bare anatase TiO2(101), reaction ZnEt* → Zn* + Et* (further dissociation; following ZnEt2 → ZnEt* + Et*; the grafted Zn is bonded to two O of the surface), 1.16 nm² cell by r2SCAN+rVV10 => C-Ti distance at the transition state (a bond that the reaction forms) 2.14 Å, Zn-C distance at the transition state (a bond that the reaction breaks) 2.95 Å, lower bound on the transition state's imaginary frequency 48 cm-1